r2SCAN+rVV10 gives the coincidence interface of W(110) with N-terminated TiN(111) (matched at 14:13 surface cells, rotated by 0.8°, TiN strained by 0.8% and -2.2%) (remark: not checked against measurements; an idealized interface; its electronic or magnetic state is unsure) a work of separation on the W side of the interface, with the W interfacial layer left behind of 7.36 J/m².